Computed values

* cubic perovskite LAO, uniaxial [001] strain of -3%: PBE+D3 strain energy 9.628 meV/atom, applied uniaxial stress (σ > 0 for tension) -9.601 GPa
* SnGe6Si (space group No. 156), uniaxial [0001] strain of +1.5%: PBEsol strain energy 2.198 meV/atom, applied uniaxial stress (σ > 0 for tension) 1.942 GPa
* ZIS (space group No. 186), uniaxial [1-100] strain of -2%: optB88-vdW strain energy 1.909 meV/atom, applied uniaxial stress (σ > 0 for tension) -1.355 GPa
* NbMo3C2N2 (space group Pm), -0.8% biaxial strain in the (010) plane: PET-MAD-S 1.6 (machine-learned potential) strain energy 2.838 meV/atom, average of the two in-plane principal stresses (tension taken as positive) -5.184 GPa
* Fe-Co-Sn compound FeCoSn2 (space group No. 191), biaxially strained by +3.6% in the (0001) plane, cell otherwise fixed: MACE-MPA-0 (machine-learned potential) strain energy 37.62 meV/atom, average of the two in-plane principal stresses (tension taken as positive) 8.647 GPa
* sinoite (disilicon dinitride oxide), uniaxial strain ∥ [001]: +2%, transverse dimensions constant: PET-OMat-S (machine-learned potential) strain energy 4.944 meV/atom, applied uniaxial stress (σ > 0 for tension) 6.459 GPa
* potassium magnesium hafnium oxide (K2MgHfO4) (space group No. 12), uniaxial [001] strain of +2%: PBE strain energy 2.383 meV/atom, applied uniaxial stress (σ > 0 for tension) 2.672 GPa
* tantalum molybdenum nitride (TaMo2N3) (space group No. 187), uniaxial [0001] strain of +2%: r²SCAN+D3(BJ)-ATM (remark: doubtful) strain energy 8.829 meV/atom